| compound | symmetry | lab value | functional | birefringence | refractive index |
|---|---|---|---|---|---|
| K<sub>4</sub>GeSe<sub>4</sub> | P-43n, No. 218 | - | r2SCAN, of the electrons alone, at long wavelengths | 0.000 | 1.916 |
| Na<sub>2</sub>CuP | Cmcm, No. 63 | - | r2SCAN, of the electrons alone, at long wavelengths | 1.159 | 2.990 |
| CsBiS<sub>2</sub> | R-3m, No. 166 | - | r2SCAN, of the electrons alone, at long wavelengths | 0.591 | 2.647 |
| LaCuS<sub>2</sub> | P2<sub>1</sub>/c, No. 14 | - | r2SCAN, of the electrons alone, at long wavelengths | 0.139 | 2.883 |
| rhombohedral germanium telluride | - | refractive index = 6 (polycrystal, 298 K, zero-frequency limit, electronic part only) | r2SCAN, of the electrons alone, at long wavelengths | 0.811 | 6.120 |
| RbInW<sub>2</sub>O<sub>8</sub> | P-3m1, No. 164 | - | HSE06, of the electrons alone, at long wavelengths | 0.032 | 1.614 |
| hafnium disulfide | Fd-3m, No. 227 | HfS2 (P-3m1): refractive index = 2.49 | r2SCAN, of the electrons alone, at long wavelengths | 0.000 | 2.766 |
| Rb<sub>2</sub>LiSc(BO<sub>3</sub>)<sub>2</sub> | P-3m1, No. 164 | - | HSE06, of the electrons alone, at long wavelengths | 0.098 | 1.721 |
| clinocervantite (antimony tetroxide) | - | SbO2 (cervantite, Pna21): refractive index = 2 (at 589 nm, single value listed) | r2SCAN, of the electrons alone, at long wavelengths | 0.159 | 2.200 |
| Zn3BeTe4 | I-42m | - | r2SCAN, of the electrons alone, at long wavelengths | 0.010 | 2.758 |
| SrS3O10 | P1 | - | r2SCAN, of the electrons alone, at long wavelengths | 0.079 | 1.525 |
| Ba2B3S6Cl | R32 | - | HSE06, of the electrons alone, at long wavelengths | 0.335 | 1.826 |
| Mg2SnAs2 | P-3m1 | - | HSE06, of the electrons alone, at long wavelengths | 0.191 | 4.310 |
| NaTlAl<sub>2</sub>Te<sub>4</sub> | I422, No. 97 | - | r2SCAN, of the electrons alone, at long wavelengths | 0.105 | 2.873 |
| Ra<sub>2</sub>SrCl<sub>6</sub> | P-3m1, No. 164 | - | r2SCAN, of the electrons alone | 0.001 | 1.664 |
| Tl<sub>2</sub>ICl | Fm-3m, No. 225 | - | r2SCAN, of the electrons alone, at long wavelengths | 0.000 | 2.421 |
| beta-lead(II) oxide | Pbcm, No. 57 | size of the birefringence = 0.2 (massicot, at 671 nm, greatest minus least index, Li light), refractive index = 2.51 (massicot, at 589 nm) | r2SCAN, of the electrons alone, at long wavelengths | 0.173 | 2.493 |
| TlCuThSe<sub>3</sub> | Cmcm, No. 63 | - | r2SCAN, of the electrons alone, at long wavelengths | 0.264 | 2.780 |
| AgScSe<sub>2</sub> | R-3m, No. 166 | - | r2SCAN, of the electrons alone, at long wavelengths | 0.195 | 3.058 |
| BaAl<sub>2</sub>Te<sub>4</sub> | P4/nbm, No. 125 | - | r2SCAN, of the electrons alone, at long wavelengths | 0.223 | 2.487 |
| BaLaAgBr<sub>6</sub> | P-6, No. 174 | - | r2SCAN, of the electrons alone | 0.028 | 2.030 |
| α-cesium chloride | - | refractive index = 1.64 (at 589.3 nm) | r2SCAN, of the electrons alone, at long wavelengths | 0.000 | 1.660 |
| Cs1 Cu1 Mg2 Te3 | Ama2, No. 40 | - | r2SCAN, of the electrons alone, at long wavelengths | 0.012 | 2.411 |
| Ra4PtSe3 | P4/mmm | - | r2SCAN, of the electrons alone, at long wavelengths | 0.093 | 2.414 |